Zr2Nb3C2N3 [I4mm], +3% biaxial strain in the (100) plane by GGA-PBE → volume 12.1 Å³/atom
cubic YB₆ [Pm3̄m] by AM05 → volume 9.7 Å³/atom
rhombohedral B₂NP [R3m], under biaxial strain of -1.5% in the (0001) plane by GGA-PBE → volume 8.6 Å³/atom
orthorhombic VPt₂NiSi₂ [Pmc2₁] by GGA-PBE → volume 14.2 Å³/atom